Calculated properties

We ran SCAN+rVV10 on MgCu2SiSSe3 (Cm, monoclinic) (-1.6% biaxial strain parallel to (001)) and found that its harmonic mean of the directional hole effective masses is 0.518 m_e.

We ran DFT (PBEsol) on LiCuZnHfS4 (P222, orthorhombic) (ε = +2% along [010], all other strain components zero) and found that its harmonic mean of the directional hole effective masses is 1.311 m_e, its strain energy is 1.670 meV per atom and its uniaxial normal stress (compression negative) is 1.449 GPa.

We ran TASK on Ca2SrUO6 (R-3, rhombohedral) (remark: doubtful) and found that its harmonic mean of the directional hole effective masses is 2.354 m_e.

We ran DFT (PBEsol) on MgPbZn4Te6 (P3m1, trigonal) and found that its harmonic mean of the directional hole effective masses is 0.357 m_e.

When OCl2 (I41/amd, tetragonal) (P = 2 GPa) is calculated with HSE06+D3 (remark: doubtful), the harmonic mean of the directional hole effective masses is 2.168 m_e.

When Ni2CrTaO6 (R3, rhombohedral) is calculated with r2SCAN meta-GGA (remark: doubtful), the harmonic mean of the directional hole effective masses is 5.157 m_e.

We ran DFT (PBEsol) on LiBaOH (P4/nmm, tetragonal) and found that its harmonic mean of the directional hole effective masses is 0.903 m_e.

We ran r2SCAN meta-GGA on SrNiSb2O6 (R3, rhombohedral) (cell parameters taken from SrPdSb2O6) and found that its harmonic mean of the directional hole effective masses is 1.326 m_e and its highest spin magnetic moment among all atomic sites is 1.652 μ_B.

We ran DFT (PBEsol) on CsAsCl6 (F-43m) (on the lattice of CsVCl6) (remark: doubtful) and found that its harmonic mean of the directional hole effective masses is 2.033 m_e.

We ran r2SCAN meta-GGA on CaAl2S4 (I422) and found that its harmonic mean of the directional hole effective masses is 1.151 m_e.

When Zn2MoO5 (C2) is calculated with r2SCAN meta-GGA, the harmonic mean of the directional hole effective masses is 1.661 m_e.

When AgCd2AlSe4 (P1, triclinic) (ordering with P1 symmetry, 58% of pairs unlike) is calculated with r2SCAN meta-GGA (remark: doubtful), the harmonic mean of the directional hole effective masses is 0.473 m_e.